First-principles data

Crystal, Symmetry, Functional, Remark, Magnetization M [μB per atom]
ZnNi2ZrSb2, #160, r2SCAN, -, 0.00
Ca3LaSbTe3, P42/mcm, r2SCAN, -, 0.00
MnPbCl4, #88, r²SCAN+U, -, 0.00
La2Mn3O6, P-1, r²SCAN+U, -, 0.00
NaSbTeO6, #146, r2SCAN, -, 0.00
CuY2Si3, #25, r2SCAN, -, 0.00
Ca3S2Br2, #166, vdW-DF-cx, -, 0.00
GaAlF4, Cmcm, r2SCAN, -, 0.00
Al(OH)F2, Pnma, PBE, -, 0.00
FeThP2, #129, r2SCAN, -, 0.00
Al8Fe4Mn, #139, r2SCAN, the magnetic order is undecided, 0.19
Be2BC, #166, r²SCAN+rVV10, -, 0.00
Ir5W3V4, #123, r2SCAN, -, 0.25
NaCaSiO3(OH), P21, r²SCAN+rVV10, -, 0.00
IrCaAs, #63, r2SCAN, -, 0.00
Rb3AgO, Pm-3m, r2SCAN, -, 0.00